First-principles data

[GGA-PBEsol] 2H-silicon carbide [P63mc, no. 186], initial structure: wurtzite: total-energy difference E − E_P3m1 = 2.99 meV atom⁻¹